Calculated properties

| Crystal | Space group | Case | Theory | Remark | Result |
|---|---|---|---|---|---|
| tetragonal Mg (elemental magnesium) | I4/mmm, No. 139 | (110) single crystal, transport along [11̄1], fully diffuse surface scattering (p = 0) | r2SCAN + a Boltzmann size-effect model | in this method it relaxed into a higher symmetry; the lattice has imaginary phonons at 295 K in one or more functionals | thin-film resistivity at 295 K (5 nm thick) 10.1 μΩ cm; thin-film resistivity at 295 K (10 nm thick) 7.15 μΩ cm; thin-film resistivity at 295 K (20 nm thick) 5.36 μΩ cm |
| In-Ga-Zn oxide (amorphous, 2:2:1 metal atomic ratio) | - | O atom (bonded to 3 In and 1 Ga; 3.38 Å from the defect) at interstitial H (charge -1; as H on metal; nearest metals Zn at 1.9 Å, In at 1.9 Å, In at 2.1 Å, In at 3.2 Å and In at 3.3 Å) | r2SCAN | not checked against measurements; a learned potential made the glass; usually not the lowest form at this charge; without the cell's charged background, about 0.2 eV higher per unit of positive charge; with the core hole its sign may differ | initial-state O 1s binding-energy shift (relative to its element's mean in the defect-free film) -0.43 eV; initial-state O 1s binding-energy shift (relative to the same atom without the defect) -0.04 eV |
| Cu (111), bare | - | full inhibitor layer of aniline (bound by aniline → C6H6N* + ½ H2), 1.48 nm² supercell, coverage of 5.4 molecules/nm² | rev-vdW-DF2//r2SCAN+rVV10 | r2SCAN+rVV10 missed its lab check on layers' densities and losses; the full layer is unfavourable at 200 °C and 100 Pa | mean reaction energy per molecule -0.05 eV; reaction energy of putting back the most weakly held molecule 0.28 eV |
| (101) surface of α-cristobalite SiO₂ with 4.9 Q³ silanols/nm² | - | band of the scissor of SiH2 bonded to I and O (one mode per cell) at the reacting site before the step O-SiH2I* + H2O → O-SiH2(OH)* + HI (earlier: SiH2I2 binds at O-H and loses I as HI), supercell cross-section 1.6 nm² | PBEsol | such values missed their lab check in r2SCAN+rVV10 | harmonic wavenumber 910 cm-1 |
| reaction CF₂I(g) → CF₂(g) + I(g) | - | - | r2SCAN-D4//ωB97X-D3(BJ) | not checked against measurements | bond dissociation energy at 0 K 1.18 eV |
| transition state for O diffusion into Si-terminated Mo₃Si(110) | - | θ_O = 1.5 atoms/nm², between the lowest energy minima in the depth ranges 0–2.15 Å and 2.15–4.3 Å | rev-vdW-DF2 | - | largest displacement of a host atom 0.46 Å; strain energy of the host lattice 1.51 eV |
| gaseous NHMe | - | name: methylaminyl radical | ωB97M-V//ωB97X-D3(BJ) | - | change in the anion's energy on relaxing from the neutral's geometry -0.08 eV |
| c-boron nitride | - | Sb replacing B, q = +2, without phonon-carrier scattering | r2SCAN + T-matrix and Boltzmann transport | this method missed its lab check on dopants that give free carriers; the defect's scattering is probably a little low | threshold defect concentration (lowering the lattice thermal conductivity at 300 K by 10%) 2.6e+18 cm⁻³; threshold defect concentration (lowering the lattice thermal conductivity at 300 K by 50%) 4.9e+19 cm⁻³ |